trigonal Zn2Hg4S3Se3 (P3m1), -2.25% equibiaxial strain in (0001), other strain components zero
functional: r²SCAN
elastic strain energy: 10.17 meV per atom
⟨σ∥⟩ (tension positive): -2.976 GPa